{"compound": "a-InGaZnO4 at a low density of 5.53 g/cm³", "system": "Zn atom (bonded to 4 O; 3.74 Å from the defect) at an O vacancy holding two H (charge +2; as one H on metal and a hydroxyl; the missing O was bonded to 2 In and 1 Zn; nearest metals In at 2.1 Å, In at 2.1 Å, Zn at 2.6 Å, Zn at 3.6 Å and Zn at 3.6 Å)", "method": "LAK on r2SCAN geometries", "remark": "such values missed their lab check; a learned potential made the glass", "⁶⁷Zn quadrupole coupling C_Q (eQV_zz/h) [MHz]": 27.1}